Formula; Symmetry; Functional; Result
NiAu6Zn3; #11; r²SCAN; calculated energy gap 0.00 eV
TlBaYBr6; #163; r2SCAN+rVV10; formation energy from the elements -1.96 eV per atom
BaPd(NO2)4·H2O; #14; r²SCAN; "conduction-band density-of-states effective mass 8.8 m₀; effective conduction band density of states (300 K) 6.6e+20 cm⁻³; spacing of the two lowest CBs 0.00 eV; mh 11 m₀; mh* (DOS) 11 m₀; effective density of states for holes at T = 300 K 9.8e+20 cm⁻³"
V2Te3; #12; r2SCAN+rVV10; "electron occupation of the 3d subshell per vanadium atom 3.9; V 3d-band center vs. EF (occupied states) -1.40 eV; electron occupation of the 5s subshell per tellurium atom 1.8; Te 5s-band center vs. EF (occupied states) -11.40 eV; electron occupation of the 5p subshell per tellurium atom 4.4; Te 5p-band center vs. EF (occupied states) -3.13 eV"
Zr2OsPdSb2; #122; r²SCAN; "energy above the ground-state hull 0.0 meV/atom; crystal binding energy relative to isolated atoms 5.60 eV per atom; density 9.38 g/cm^3; energy of formation including the spin-orbit interaction -0.814 eV per atom"
ScRu6Ga5; #65; r²SCAN; "shortest Ru–Ga bond length 2.55 Å; shortest Sc–Ru bond length 2.69 Å"
MgRhAuIn; #99; r²SCAN; "shortest Mg–Rh bond length 2.75 Å; shortest Rh–In bond length 2.75 Å; shortest Mg–Au bond length 2.80 Å"
Tl2MnBr3F; Immm; r2SCAN+U+rVV10; "me*[100] 0.23 m₀; electron effective mass along b 0.30 m₀"
FrCe2Br8; #2; r2SCAN+U; μ_Ce 0.59 Bohr magnetons
Ca4PS2Cl; #139; r²SCAN; "electron occupation of the 3p subshell per phosphorus atom 5.0; phosphorus 3p band centre (filled states only, valence band top at zero) -0.62 eV; electron occupation of the 3p subshell per sulfur atom 5.4; sulfur 3p band centre (filled states only, valence band top at zero) -2.39 eV; electron occupation of the 3p subshell per chlorine atom 5.7; chlorine 3p band centre (filled states only, valence band top at zero) -5.36 eV"
Sr2AuSn; #123; r²SCAN; "avg. Bader charge (Sr) 1.35 e; avg. Bader charge (Au) -1.22 e; avg. Bader charge (Sn) -1.48 e"
La3P2S; #71; r2SCAN+rVV10; volume per atom 26.8 Å³/atom
MoPd5Au4; #123; r²SCAN; "Mo-4d N(EF) per eV per Mo atom 1.16; Pd-4d N(EF) per eV per Pd atom 0.50; Au-5d N(EF) per eV per Au atom 0.13"
LaMgGaGe2; P3m1; r²SCAN; "volume-specific absorption cross-section σ_abs/V of a small sphere in H₂O (400–700 nm) 10 μm²/μm³; volume-specific absorption cross-section σ_abs/V of a small sphere in H₂O (700–1350 nm) 3.3 μm²/μm³"
Er4Si2O7S3; #141; r2SCAN shifted to the HSE06 gap; "static index of refraction (electronic only) 2.16; high-frequency dielectric constant ε∞ 4.65; refractive index n (λ = 589 nm) 2.22; zero-frequency electronic birefringence Δn(0) 0.007; birefringence Δn at 589 nm 0.010; Abbe number (νd) 24"
Li3SmSb2; #164; r²SCAN; "interband transition threshold 1.01 eV; total solar absorptance of an opaque surface 59 %; light transmittance τv of a 10 nm layer 34 %; spectral width of the indefinite-permittivity range 0.00 eV; interband ε2 averaged over 800–2500 nm 3.8"
Ni7Au2; P-31m; r²SCAN; "unscreened Drude plasma energy 6.15 eV; lowest unscreened intraband plasma energy over electric-field directions 5.97 eV; −ε′/ε″ (633 nm) 0.81; total solar absorptance of an opaque surface 27 %; light transmittance τv of a 10 nm layer 24 %; spectral width of the indefinite-permittivity range 0.00 eV"
Dy2Fe2Si2C; #12; r²SCAN; "Vzz(Fe) -2.79 ×10²¹ V/m²; asymmetry parameter of the electric field gradient at Fe 0.53; Vzz(Si) 3.83 ×10²¹ V/m²; asymmetry parameter of the electric field gradient at Si 0.69; Vzz(C) -2.82 ×10²¹ V/m²; asymmetry parameter of the electric field gradient at C 0.45"
Ba3Ge2As4; #15; r2SCAN+rVV10; "avg. Bader charge (Ba) 1.35 e; avg. Bader charge (Ge) 0.37 e; avg. Bader charge (As) -1.20 e"
Ba8CoTi3Si8O32; #75; r2SCAN+U; "⟨V_Bader⟩(Ba) 24.5 Å^3; ⟨V_Bader⟩(Co) 8.3 Å^3; ⟨V_Bader⟩(Ti) 7.8 Å^3; ⟨V_Bader⟩(Si) 2.8 Å^3; ⟨V_Bader⟩(O) 16.0 Å^3"
TiPd5Al; P4/mmm; r²SCAN; "imaginary part of the interband dielectric function at 3 eV 19; imaginary part of the interband dielectric function at 5 eV 6.1"
BaAg2Ga; #194; r²SCAN; "⟨V_Bader⟩(Ba) 31.0 Å^3; ⟨V_Bader⟩(Ag) 25.4 Å^3; ⟨V_Bader⟩(Ga) 24.4 Å^3"
Rb2Cr2UO10; #2; r2SCAN + SOC; "valence-band spin splitting Δv 0.00 meV; spin-splitting coefficient αVB 0.00 eV Å; conduction-electron spin splitting 0.00 meV; spin-splitting parameter α of the conduction band 0.00 eV Å"
Tl3Ni2CoF9; #164; r2SCAN+U; "average on-site plus induced spin moment μs per Ni 2 Bohr magnetons; average on-site plus induced spin moment μs per Co 3 Bohr magnetons"